- underdense amorphous InGaZnO4 of density 4.75 g/cm³, O atom (bonded to 1 Ga and 2 Zn; 2.62 Å from the defect) at an O vacancy (charge +2; the missing O was bonded to 2 In and 2 Zn; nearest metals Zn at 1.9 Å, Zn at 2.3 Å, In at 2.3 Å, In at 3.0 Å and Zn at 3.3 Å): r2SCAN (remark: such values missed their lab check; a learned potential made the glass; the structure isn't a minimum in HSE06; includes a lasting rearrangement of the glass) C_Q (e²qQ/h) of ¹⁷O 5.55 MHz, EFG asymmetry parameter η 0.88
- TiBaO3 (No. 99), tetragonal perovskite structure, in shear on (001) along [010], other stresses relaxed: PBEsol (remark: in r2SCAN the structure is unstable, or nearly so, even before it's strained) shear stress (true) at 12.2% applied shear strain 10.1 GPa, shear stress (true) at 14% applied shear strain 10.4 GPa, shear stress (true) at 15.8% applied shear strain 10.1 GPa, shear stress (true) at 17.5% applied shear strain 9.06 GPa
- the reaction SiCl3CH2CHCH2* → CH2CHCH2* + SiCl3* on Ni-terminated δ-Ni2Si(100) (axes b < a < c): RPBE//rev-vdW-DF2 (remark: not checked against measurements) reaction energy E_rxn, non-interacting separate adsorbates -0.60 eV
- bare TiN(100) substrate compared with an amorphous Si3N4 substrate exposing 4.3 NH2 and 4.3 NH sites per nm², initial uptake of (benzene)(1,3-cyclohexadiene)ruthenium after the inhibitor acetylacetone (enol) (100 Pa; a layer with a one-molecule gap in each cell wherever it stays), precursor pressure of 10 Pa: transition-state theory on optB88-vdW//r2SCAN+rVV10 (no better than guessing on published processes) (remark: r2SCAN+rVV10 missed its lab check on sticking probabilities; first steps on ideal surfaces, not a film's selectivity; one patch of a glass that a learned potential made; the limits are for a further step that takes 1 s or no time; the slab has a lower form; this approach missed its lab check on selectivity; uptake on Si3N4 may be too low; uptake on TiN(100) is rough) lower bound of log10 of the TiN(100)-to-Si3N4 uptake-rate ratio at 150 °C 3.2, lower bound of log10 of the TiN(100)-to-Si3N4 uptake-rate ratio at 250 °C 0.3, lower bound of log10 of the TiN(100)-to-Si3N4 uptake-rate ratio at 350 °C -1.7, upper limit of log10 of the uptake rate on TiN(100) over that on Si3N4 at 150 °C 10.3, upper limit of log10 of the uptake rate on TiN(100) over that on Si3N4 at 250 °C 8.3, upper limit of log10 of the uptake rate on TiN(100) over that on Si3N4 at 350 °C 6.9
- antiparallel bilayer of PtS2 on H-MoTe2 with its upper layer shifted 1/6 of the cell's long diagonal from AbA AcB stacking, sites lettered from the bottom, anions in capitals, strained to a common lattice, AbA BaC is at 1/3: r2SCAN+rVV10 (remark: not checked against measurements) total energy referenced to the AbA BaC-stacked structure 57.66 meV per unit cell, vertical distance between the nearest atomic planes of adjacent layers 3.658 Å, electrostatic potential difference (vacuum above minus vacuum below) -174.9 mV
- zincite (ZnO), Bi(Zn) defect, charge state +3: r2SCAN 4-atom average of the O net atomic charge (Bader) at 2.1 Å from the defect center -1.16 e, q_Bader(O) for one atom 2.3 Å from the defect center -1.22 e, 3-atom average of the Zn net atomic charge (Bader) at 3.2 Å from the defect center 1.28 e, 6-atom average of the Zn net atomic charge (Bader) at 3.4 Å from the defect center 1.28 e, q_Bader(Zn) for one atom 3.5 Å from the defect center 1.28 e, q_Bader(Zn) for one atom 5.3 Å from the defect center 1.23 e
- adsorbate-free α-Al2O3(0001), etch step NF3(g) → F (on 1 Al) + NF2 (on 1 O) (NF3 breaking its N-F bond), 1.37 nm² slab cell: RPBE//r2SCAN+rVV10 (remark: not checked against measurements; a lower path may exist) reaction barrier with respect to the adsorbed reactant 0.25 eV, energy of the TS referenced to the separated reactants 0.20 eV, reverse activation barrier, Ea,rev 1.32 eV, effective activation energy Ea,eff (largest uphill climb from any state to a later one) 0.25 eV
- 4H-SiC (P63mc), interstitial C next to interstitial N, 4H polytype, charge 0, spin 1/2, about C1 symmetry, nucleus: N with 1 C at 1.43 Å and 2 Si at 1.65 to 1.72 Å, part of the defect, 2.22 Å from the atom with the most spin: DD-PBE0 on HSE06 geometries (remark: this charge is never the stable one; the sign means little, as η is near 1) e²Qq/h (¹⁴N) 2.86 MHz
- Cu2O(100) surface bearing 5.6 bridging OH groups per nm², representing the native oxide of copper, (dimethylamino)trimethylsilane adsorbed, in-plane cell area 1.43 nm²: r2SCAN+rVV10 change in the cell's dipole moment on adsorption (positive if its positive end points outward) 0.29 e Å, shift in the adsorption energy due to zero-point vibrations 0.02 eV, harmonic adsorption entropy at 250 °C and 1 bar -185 J/(mol K)
- SiMe3(NMe2) adsorbed on amorphous SiO2 with 4.1 OH per nm², coverage 0.69 × 10¹⁴ cm⁻², molecular state: r2SCAN+rVV10 (remark: one small patch, and a learned potential made the glass; the surface is metastable, as it has a lower form) substrate deformation energy E_def,sub 0.34 eV, adsorbate deformation energy 0.09 eV, interaction energy of the deformed adsorbate and surface -1.51 eV, nonlocal dispersion contribution to the adsorption energy -0.40 eV
- e + Mo(CO)6 → CO + Mo(CO)5+ + 2e (dissociative ionization, gas phase): B2GP-PLYP-D3(BJ)//ωB97X-D3(BJ) (remark: not checked against measurements) Eth (thermochemical, 0 K) 10.17 eV
- amorphous multicomponent oxide with In, Ga and Zn cations in a mole ratio of 2:1:3, Zn atom (bonded to 5 O at 1.97 to 2.23 Å), undefected host, quenched structure no. 2: LAK on r2SCAN geometries (remark: such values missed their lab check; a learned potential made the glass) ⁶⁷Zn quadrupolar coupling constant C_Q 14.5 MHz
- diamond cubic Si (Fd-3m), interstitial Mo, in its lowest form at each charge: HSE06 defect level E(+1/0) − Ev, hydrostatic strain with ΔV/V₀ = -1.5% 0.278 eV, defect level E(+1/0) − Ev, hydrostatic strain with ΔV/V₀ = +1.5% 0.319 eV, charge transition level ε(+1/0) relative to the VBM at -2% biaxial strain in the (001) plane, most favorable defect orientation 0.173 eV, charge transition level ε(+1/0) relative to the VBM at +2% biaxial strain in the (001) plane, most favorable defect orientation 0.169 eV, ε(+1/0) − E_VBM for the lowest-energy orientation under [110] uniaxial stress at -1% strain 0.217 eV, ε(+1/0) − E_VBM for the lowest-energy orientation under [110] uniaxial stress at +1% strain 0.269 eV
- pristine (100)-oriented Si0.5Ge0.5 surface with p(2×2)-ordered asymmetric dimers, recoil ejection of Si from the surface, kick along the outward normal to the Si atom, which has 2 Si-Ge and 1 Si-Si bonds to the surface and lies 0.90 Å below the highest atom, 1.22 nm² cell at 0 K: r2SCAN mean length of its Si-Ge bonds to the surface (before the kick) 2.42 Å, length of its Si-Si bond to the surface (before the kick) 2.34 Å
- gaseous MoO2Cl2(OMe2), name: dichloro(dimethyl ether)dioxomolybdenum: binary-encounter-Bethe (BEB) theory on Hartree-Fock orbitals with an ωB97M-V threshold (remark: not checked against measurements; Hartree-Fock's electronic state may differ from DFT's) total electron-impact ionization cross section at the peak 18.4 Å², electron energy at which the ionization cross section peaks 85 eV
- gas-phase reaction Al(N(CH3)2)(CH3)2 → Al(CH3)2 + N(CH3)2: a collision-limit estimate on ωB97M-V//PBE0-D3(BJ) with Lindemann falloff (remark: not checked against measurements) lg(k_upper / s⁻¹) at 300 °C, 100 Pa of N2 -17.3
- Ir(111)-(2×2)-O (θ = 1/4, fcc sites), surface Ir atom (bonded to 9 Ir, and to C of the adsorbate; 1.1 Å below the adsorbate-free surface's top heavy atom) beside intact adsorbed Pt(MeCp)Me3, surface coverage 0.98 nm⁻²: RPBE ΔSCF on r2SCAN+rVV10 geometries (remark: its lab check passed, but had no case like this) Ir 4f7/2 core-level binding energy relative to EF (calibrated against one experimental peak) 60.34 eV, Ir 4f7/2 CLS relative to the substrate component -0.47 eV
- zinc-blende InAs (No. 216): HSE06 shortest In–As distance around In (×4) 2.65 Å, In–As bond-stretching force constant (4 nearest As neighbours) 5.3 eV/Å²
- NH3-mediated Si–O bond hydrolysis in Si(OH)3–OSi(OH)3 (SiO2 cluster model) in water, associative pathway, 3 additional explicit waters, etchant concentration 1 mol/L: ωB97M-V/SMD//B3LYP-D4 (remark: this method missed its lab check) Gibbs free energy of the reactant complex relative to the separated reactants at 25 °C 1.9 kJ mol⁻¹, ΔG at 25 °C from the separated reactants to the first transition state (Si–O bond formation with hydrogen transfer) 48.8 kJ mol⁻¹, free energy ΔG of the reaction intermediate referenced to infinitely separated reactants (adduct, 25 °C) 37.2 kJ mol⁻¹, ΔG‡(TS2) with respect to the separated reactants for Si–O bond scission at 25 °C 53.9 kJ mol⁻¹, Gibbs free energy of the product complex relative to the separated reactants at 25 °C 17.7 kJ mol⁻¹
- the gas-phase dissociative ionization e⁻ + VF → V⁺ + F + 2 e⁻: CCSD(T)//ωB97X-D3(BJ) (remark: not checked against measurements) Eth (thermochemical, 0 K) 12.43 eV
- aqueous [Mn(OH)3(H2O)]⁻, distorted tetrahedral, sextet: B3LYP-D4/C-PCM with no outer waters harmonic wavenumber of the highest-frequency mode 3828 cm-1
- the gas-phase dissociative electron attachment e⁻ + InMe(NiPr2) → In(NiPr2) + CH3⁻: ωB97M-V//ωB97X-D3(BJ) (remark: not checked against measurements) Eth (thermochemical, 0 K) 0.72 eV
- amorphous In-Ga-Zn oxide (In:Ga:Zn = 2:3:1), Ga atom (bonded to 5 O; 3.15 Å from the defect) at interstitial H (charge -1; as H on metal; nearest metals In at 1.8 Å, Ga at 1.8 Å, Zn at 2.8 Å, Ga at 3.0 Å and In at 3.1 Å): HSE06 on r2SCAN geometries (remark: such values missed their lab check; a learned potential made the glass; usually not the lowest form at this charge; the sign means little, as η is near 1) C_Q(⁷¹Ga) -14.8 MHz
- bare ruthenium(0001), reaction Ru(tmm)(CO)3 → Ru(tmm)(CO)2* + CO* (Ru(tmm)(CO)3 = tricarbonyl(trimethylenemethane)ruthenium) at a full inhibitor layer of trimethylamine (bound by NMe3 → C3H8N* + ½ H2; 3.2 per nm²), less one molecule per cell,, in-plane cell area 1.57 nm²: r2SCAN+rVV10 (remark: not checked against measurements; the inhibitors move aside, over an unknown barrier; the top may be a constrained point on the way into the layer) transition-state energy referenced to the reactants at infinite separation -0.17 eV, ETS(inhibited) − ETS(uninhibited), each at its best site 3.76 eV